{"formula": "wurtzite aluminium nitride", "case": "complex of O incorporated on the N sublattice and a H interstitial, total magnetic moment 0 μB for q = +2 and 1 μB for q = +1, metastable configuration at q = +2", "xc": "HSE06 hybrid DFT", "remark": "one charge is never the lowest (negative U); the pair isn't bound at some charges; one vibration describes it poorly; such values missed their lab check", "dimensionless Huang–Rhys coupling constant S for the defect relaxing in charge state +2 from its charge +1 geometry": 20, "effective mode energy in charge state +2, one-dimensional +2/+1 configuration coordinate [meV]": 187, "effective mode energy in charge state +1, one-dimensional +2/+1 configuration coordinate [meV]": 71}